Computed values

V3Sn(110)/cubic C(110) Schottky contact, coincidence cell 2 by r2SCAN+rVV10 with HSE06 band edges (remark: this method failed a lab check: a barrier's change between two metals on one substrate) → barrier height ΦBn 4.15 eV, barrier height ΦBp 1.16 eV
film of Ti(0001) on KAgO(101) by r2SCAN+rVV10 (remark: this method failed a lab check: work of separation) → work of separation per unit area 2.69 J m⁻²